1. BaSrLaRuO6 [R3]: PBEsol+SOC (remark: not the ground state) calculated E_gap 0.21 eV
2. intermetallic Ti3Ru [Immm], +2% biaxial strain in the (001) plane: r2SCAN meta-GGA mean atomic volume 16.1 Å3/atom